DFT results

r2SCAN+SOC gives A15 AuV3 in Pm-3n, no. 223 ((001) in-plane biaxial strain of +2.4%) (remark: doubtful: the average over energy may be far from the value at the Fermi level itself, and can even change the other way) a density of states within about 0.2 eV of the Fermi level of 1.653 states/eV per atom.
DFT (PBEsol) predicts that CrNi2Ag in P4/mmm has a density of states within about 0.2 eV of the Fermi level of 0.875 states/eV per atom and a mean Fermi velocity of 3.359 10⁵ m/s.